tetragonal rutile SnO$_{2}$, vanadium in an interstitial position, in the lowest form on its migration path; DFT-PBEsol (remark: the supercell may bias an open shell's anisotropy; not checked against measurements); lowest principal value of the elastic dipole (positive if it expands the crystal) (charge +4, Fermi level at the valence band top) 8.5 eV; middle principal value of the elastic dipole (positive if it expands the crystal) (charge +4, Fermi level at the valence band top) 10.8 eV; highest principal value of the elastic dipole (positive if it expands the crystal) (charge +4, Fermi level at the valence band top) 18.5 eV
clean (111)-oriented Cu$_{2}$O surface, surface O atom (bonded to H and 3 Cu; 0.2 Å below the adsorbate-free surface's top heavy atom) beside intact adsorbed HCOOH, coverage 0.81 per nm²; r2SCAN ΔSCF on r2SCAN+rVV10 geometries (remark: its lab check passed, but had no case like this; another termination may be more stable; the surface is metastable, as it has a lower form; partly dissociated, with a bond stretched by over 18%; includes a rearrangement of the slab); core-level O 1s binding energy (from the vacuum level of the adsorbate-free surface, calibrated to one measured line) 536.13 eV; core-level O 1s binding-energy shift (relative to the substrate's own line) 0.39 eV; initial-state part of the O 1s shift (relative to the substrate's own line) -0.08 eV; final-state (screening) part of the O 1s shift (relative to the substrate's own line) 0.47 eV
ferroelectric LiTaO$_{3}$ (R3c), Fe in an interstitial position; DFT-HSE06 (remark: a lower state may be missing; less sure for a partly filled d or f shell; the host's gap is unsure; the guest may have taken a host atom's site; this method missed its lab check); transition level above valence band (+1/0) 5.31 eV; transition level below conduction band (+1/0) 0.12 eV
HfC (Fm-3m), B in an interstitial position, most stable site, B next to 3 C and 1 Hf, B taken from B2H6 with release of H2; PBEsol on rescaled r2SCAN geometries (remark: not checked against measurements); solution energy (without zero-point energy) 2.82 eV; solution energy (with zero-point energy from r2SCAN) 2.51 eV
bare Ge(100), with buckled dimers (p(2×2)), N atom (in C8H24N4Ta; bonded to 2 C and Ta, and to Ge of the surface) of the adsorbed product of the step Ta(NMe2)5 → Ta(NMe2)4* + NMe2*, coverage 0.78 per nm²; r2SCAN+rVV10 (remark: the product may have lower forms); shortest bond length N-C 1.47 Å; longest bond length N-C 1.48 Å; bond length N-Ta 2.14 Å; bond length N-Ge (to the surface) 2.11 Å; height above the adsorbate-free surface's top heavy atom 1.3 Å
C interstitial near the nitrided SiO$_{2}$–4H-SiC(11-20) interface, 0.1 Å into the amorphous SiO2 from interface 2, bonded to 1 H + 1 N + 1 Si at charge +2, bonded to 1 O + 2 Si at charge -2, Fermi level at the VBM of 4H-SiC, against graphite; HISS (remark: one site in one model; the defect moves or rebonds away from this site; not checked against measurements); formation energy (charge +2) 2.43 eV; formation energy (charge +1) 2.85 eV; formation energy (charge 0) 3.31 eV
TiSi (Pnma), Sc migration by the vacancy mechanism, on Ti's site, paired with a vacancy of Ti, axes b < c < a, rich limits set by the pure elements or spontaneous vacancies, ignoring other compounds; RPBE on r2SCAN geometries (remark: the same calculation in r2SCAN missed its lab check; diffusion in real samples may be far faster); activation energy of diffusion with equilibrium vacancies (Ti-rich) 6.07 eV; activation energy of diffusion with equilibrium vacancies (Si-rich) 4.59 eV
GaN, F–Fe defect pair (F$_\text{N}$–Fe$_\text{Ga}$), charge +1, spin 2, about Cs symmetry, nucleus: F with 3 Ga at 2.09 to 2.14 Å, part of the defect, 2.68 Å from the atom with the most spin; r2SCAN on HSE06 geometries; net spin on the atom (in its Voronoi cell) -0.004 electrons